Calculated properties

With PBEsol ΔSCF on r²SCAN+rVV10 geometries, we obtain for an Al atom (in C2H6Al; bonded to 2 C, and to 2 P of the surface) of the adsorbed product of the step AlMe3 → AlMe2* + Me* on pristine InP (110) facet (surface coverage 0.68 nm⁻²) (remark: not checked against measurements; the product may have lower forms) an Al 2p3/2 BE shift from Al bound to 3 C in gas-phase TMA of -1.44 eV.